With the study of doping limits (r2SCAN, against HSE06's band edges), we obtain for Ca5MgO6 (C2/m) a p-type doping limit relative to the valence band maximum of 0.12 eV and an EC − EF at the n-type doping limit of 0.47 eV.
With the study of doping limits (r2SCAN+rVV10, against HSE06's band edges), we obtain for Ag2CdSiS4 (Pc) a p-type doping limit relative to the valence band maximum of 0.48 eV, an EC − EF at the n-type doping limit of 1.02 eV and a lower of the n-type and p-type doping limits of 0.48 eV.